Simulation summary

crystal	space group	method	remark	mixing enthalpy (reference states: In and Ag, both in space group I4/mmm) [meV/atom]
InAg3	I4/mmm, No. 139	SevenNet-0 (machine-learned potential)	doubtful	-53.97